Compound  Case  Theory  Remark  Distance from the K atom to its nearest neighbour, N (charge +3) [Å]  Displacement of the K atom from the lattice site (charge +3) [Å]  Distance from the K atom to its nearest neighbour, N (charge +1) [Å]  Displacement of the K atom from the lattice site (charge +1) [Å]  Distance from the K atom to its nearest neighbour, N (charge 0) [Å]  Displacement of the K atom from the lattice site (charge 0) [Å]
hexagonal indium nitride  K$_{In}$  HSE  this charge state isn't settled  2.49  0.81  2.49  0.10  2.50  0.10